otherwise H-covered diamond(111), reaction H(g) + F* → HF(g) (abstraction by a radical) at a surface C atom, a neighbouring C bears H, 0.88 nm² cell
functional: HSE06-D3(BJ)//r²SCAN+rVV10
remark: not checked against measurements
reactant adsorption energy (negative if bound): -0.01 eV
reaction energy ΔE, separated reactants → separated products: -0.89 eV
reaction energy ΔE, separated reactants → adsorbed products (before desorption): -0.90 eV
desorption energy of the volatile product: 0.02 eV

OH-terminated anatase TiO2(001) with 4.7 terminal OH groups per nm², reaction OH* + H2S → SH* + H2O (surface group's replacement), lateral cell area of 1.28 nm²
functional: rev-vdW-DF2//r²SCAN+rVV10
remark: not checked against measurements
reactant adsorption energy (negative if bound): -0.44 eV
reaction energy ΔE, separated reactants → separated products: 0.60 eV
E_rxn at the most stable site found (separated products vs. separated reactants): 0.45 eV
reaction energy ΔE, separated reactants → adsorbed products (before desorption): 0.16 eV
desorption energy of the volatile product: 0.45 eV

clean InN(11-20), reaction H2O(g) → OH* + H* (dissociative adsorption; OH goes to the In atom and H to the N atom) at two bonded surface atoms (bare In and bare N), 1.40 nm² cell
functional: r²SCAN+rVV10
remark: not checked against measurements
reactant adsorption energy (negative if bound): -1.44 eV
energy change on going from the separated reactants to the product: -1.64 eV

β-Si3N4(0001) with 6.0 NH2 and 6.0 NH per nm², reaction N-H* + Mn(EtCp)2 → N-Mn(EtCp)* + EtCpH (first ligand exchange), 1.50 nm² cell
functional: rev-vdW-DF2//r²SCAN+rVV10
remark: not checked against measurements; the gas's spin state is unsure
reactant adsorption energy (negative if bound): -1.87 eV
reaction energy ΔE, separated reactants → separated products: 0.23 eV
E_rxn at the most stable site found (separated products vs. separated reactants): -0.24 eV
reaction energy ΔE, separated reactants → adsorbed products (before desorption): 0.03 eV

(0001) face of 4H-SiC with one OH bound to each top Si atom, reaction O-H* + SiH3(NiPr2) → O-SiH3* + HNiPr2 (first ligand exchange), lateral cell area of 0.98 nm²
functional: ωB97M-V//r²SCAN+rVV10 with a CCSD(T) cluster correction
remark: not checked against measurements; on the hexagonally stacked one of this polytype's two terraces
reactant adsorption energy (negative if bound): -0.58 eV
reaction energy ΔE, separated reactants → separated products: -0.66 eV

beta-ZrF4 (-111), ligand transfer F* + SiCl3(CH3) → Cl* + SiFCl2(CH3), which hands Cl to a top Zr atom (originally bonded to 6 F), A = 1.80 nm² per surface cell
functional: RPBE//r²SCAN+rVV10
remark: not checked against measurements
reactant adsorption energy before reaction (negative means binding): 0.49 eV
overall reaction energy, separated reactants to separated products: -0.10 eV
reaction energy before product desorption, relative to the separated reactants: 0.26 eV
energy to desorb the gaseous product: -0.36 eV

α-cristobalite SiO2(101) with a single-silanol surface concentration of 4.9 × 10¹⁴ cm⁻², reaction O-GaEt2* + N2O → O-GaEt(OEt)* + N2 (oxidant's insertion; following O-H* + GaEt3 → O-GaEt2* + C2H6; the grafted Ga is bonded to one O and one OH of the surface), lateral cell size 1.63 nm²
functional: HSE06-D3(BJ)//r²SCAN+rVV10 with a CCSD(T) cluster correction
remark: not checked against measurements
E_ads before reaction (negative = bound): -0.26 eV
overall reaction energy ΔE (isolated reactants → isolated products): -3.76 eV
ΔE (separated reactants → adsorbed products, before desorption): -3.90 eV
energy of desorption of the volatile reaction product: 0.14 eV

bromine-passivated Si(100)-2×1 surface with one bromine atom on each dimer atom, etch step (*Si)2(*SiBr)SiBr + Cl2(g) → (*Si)2SiBrCl + *SiBrCl (Cl2 breaking the Si-Si dimer bond), 1.18 nm² slab model
functional: rev-vdW-DF2//r²SCAN+rVV10
remark: not checked against measurements
E_ads of the reactant (negative if bound): -0.21 eV
E_rxn (product minus isolated reactants): -0.95 eV

Ge(111) with a single bromine atom chemisorbed on each first-layer germanium atom, etch step (*Ge)3GeBr + HF(g) → (*Ge)2GeBrF + *GeH (HF breaking the Ge-Ge back bond), 1.25 nm² slab model
functional: RPBE//r²SCAN+rVV10
remark: not checked against measurements
E_ads of the reactant (negative if bound): 0.00 eV
net energy change from non-interacting reactants to product at the preferred site among those tested: 1.68 eV

otherwise clean GaP(110), reaction AsH3(g) + Cl* → AsH2* + HCl(g) (exchange with a surface group; the molecule's H atom bonds to the surface group's Cl atom, and the rest of the molecule stays on the surface) at a surface Ga atom, a neighbouring P bears H, 1.25 nm² cell
functional: HSE06-D3(BJ)//r²SCAN+rVV10
remark: not checked against measurements
E_ads before reaction (negative = bound): -1.16 eV
overall reaction energy ΔE (isolated reactants → isolated products): 0.72 eV
ΔE (separated reactants → adsorbed products, before desorption): 0.23 eV
energy of desorption of the volatile reaction product: 0.49 eV

unmodified (001) face of monoclinic-phase WO3, etch step CF4(g) → CF3 (on 1 O) + F (on 1 W) (CF4 breaking its C-F bond), A = 1.08 nm² per surface cell
functional: r²SCAN+rVV10
remark: not checked against measurements
reactant adsorption energy before reaction (negative means binding): -0.41 eV
energy change from the separated reactants to the product: -0.64 eV

bare W(110), reaction NH3 → NH2* + H* (dissociative adsorption), 1.13 nm² cell
functional: r²SCAN+rVV10
remark: not checked against measurements
reactant adsorption energy (negative if bound): -1.34 eV
energy change on going from the separated reactants to the product: -2.30 eV

otherwise clean AlN(10-10), reaction Al(CH3)3(g) + NH2* → NH(Al(CH3)2)* + CH4(g) (exchange with a surface group; the two bonds swap partners) at a surface Al atom, a neighbouring N bears H, 1.23 nm² cell
functional: HSE06-D3(BJ)//r²SCAN+rVV10
remark: not checked against measurements
reactant adsorption energy (negative if bound): -2.55 eV
reaction energy ΔE, separated reactants → separated products: -2.71 eV
reaction energy ΔE, separated reactants → adsorbed products (before desorption): -3.07 eV
desorption energy of the volatile product: 0.36 eV

chlorinated α-Al2O3(0001), with 5.1 terminal Cl and 5.1 bridging OH per nm², reaction O-H* + SiH2(NEt2)2 → O-SiH2(NEt2)* + HNEt2 (first ligand exchange), 1.37 nm² cell
functional: ωB97M-V//r²SCAN+rVV10
remark: not checked against measurements
reactant adsorption energy (negative if bound): -0.61 eV
reaction energy ΔE, separated reactants → separated products: 0.37 eV
E_rxn at the most stable site found (separated products vs. separated reactants): -0.40 eV
reaction energy ΔE, separated reactants → adsorbed products (before desorption): -0.04 eV
desorption energy of the volatile product: 0.41 eV

amorphous Si2N2O with surface concentrations [NH2] = 1.7 nm⁻², [OH] = 3.4 nm⁻² and [NH] = 3.4 nm⁻², etch step (*NH)2(*O)Si(OH) + HF(g) → (*NH)2SiF(OH) + *OH (HF breaking the Si-O back bond), site: Si, initial bonds: O 1.62 Å, O 1.66 Å, N 1.70 Å, N 1.73 Å, bond broken: 1.66 Å, cell area: 1.18 nm²
functional: r²SCAN+rVV10
remark: not checked against measurements; one patch of a glass that a learned potential made; one site of one small amorphous model; the surface is metastable, as it has a lower form
E_ads of the reactant (negative if bound): -0.93 eV

TiN(111), with a full layer of O in the places of the next N, and H on one O in three, reaction O-H* + WF6 → O-WF5* + HF (first ligand exchange), lateral cell area of 0.93 nm²
functional: r²SCAN+rVV10
remark: not checked against measurements
reactant adsorption energy (negative if bound): -0.97 eV
reaction energy ΔE, separated reactants → separated products: -0.19 eV
reaction energy ΔE, separated reactants → adsorbed products (before desorption): -0.67 eV
desorption energy of the volatile product: 0.48 eV